Simulation summary

## wurtzite gallium nitride (P63mc), Ge-on-N substitution, spin magnetic moments of 0 and 1 μB in charge states +5 and +4, respectively, metastable in charge state +4
HISS results
remark: it has rearranged away from the named sites; the same atoms are lower as another defect; one charge is never the lowest (negative U); an unsure charge correction; the carrier changes its orbital on the way; from an extrapolated curve; such barriers missed their lab check, and real ones can be far lower
classical electron trapping barrier from configuration-coordinate potential energy curves, defect charge +5 before capture: 0.26 eV

## monoclinic hafnium oxide (P21/c), Y-on-Hf substitution, total magnetic moment 2 μB for q = +1 and 1 μB for q = 0
HSE06 results
remark: the same atoms are lower as another defect; the host also self-traps holes; from an extrapolated curve; such barriers missed their lab check, and real ones can be far lower
classical hole trapping barrier from configuration-coordinate potential energy curves, defect charge 0 before capture: 0.16 eV
non-radiative hole-capture barrier by Marcus theory, starting from charge state 0: 0.16 eV

## IGZO (InGaZnO4) (P2/m), Re-on-Ga substitution, cation-ordered cell, M = 0 μB at charge +4, M = 1 μB at charge +3
HISS results
remark: an unsure charge correction; the carrier changes its orbital on the way; from an extrapolated curve; such barriers missed their lab check, and real ones can be far lower
classical electron trapping barrier from configuration-coordinate potential energy curves, defect charge +4 before capture: 1.02 eV

## β-silicon nitride, Ti-on-Si substitution, total magnetic moment 1 μB for q = -1 and 2 μB for q = -2
DD-r²SCAN results
remark: such barriers missed their lab check, and real ones can be far lower
classical electron trapping barrier from configuration-coordinate potential energy curves, defect charge -1 before capture: 0.02 eV
non-radiative electron-capture barrier by Marcus theory, starting from charge state -1: 0.02 eV